Computed values

Within PBEsol ΔSCF on r2SCAN+rVV10 geometries, a surface Ge atom (bonded to H and 2 Si, and to C of the adsorbate; 1.4 Å below the adsorbate-free surface's top heavy atom) beside reacted C2H4 (inserted into a surface Ge-Si bond) on Si0.5Ge0.5(100) passivated with OH on the Si end and H on the Ge end of every dimer, switching sides from one dimer to the next in the row (adsorption density 0.82 nm⁻²) (remark: one random arrangement of the alloy; a 3p hole stands in for the 3d one; other products may be lower) is found to have a binding energy Eb of the germanium 3d5/2 level with respect to the vacuum level of the surface without adsorbates (calibrated to one measured line) of 33.76 eV and a ΔBE(Ge 3d5/2) vs. the substrate peak of 0.39 eV.

A surface Ge atom (bonded to 3 Ge, and to Cl of the adsorbate; 0.6 Å below the adsorbate-free surface's top heavy atom; one of 2 alike) beside the adsorbed product of the step ZrCl4 → ZrCl3* + Cl* on adsorbate-free Ge(100) with buckled Ge-Ge dimers in a p(2×2) arrangement (adsorption density 0.78 nm⁻²) was studied in r2SCAN ΔSCF on r2SCAN+rVV10 geometries (remark: its lab check passed, but had no case like this; a 3p hole stands in for the 3d one; the product may have lower forms), where its binding energy Eb of the germanium 3d5/2 level with respect to the vacuum level of the surface without adsorbates (calibrated to one measured line) equals 34.23 eV, its ΔBE(Ge 3d5/2) vs. the substrate peak equals 0.43 eV, its Ge 3d5/2 XPS shift due to initial-state effects, measured from the substrate's own peak equals 0.34 eV and its Ge 3d5/2 core-level shift from the substrate line (final-state part only) equals 0.09 eV.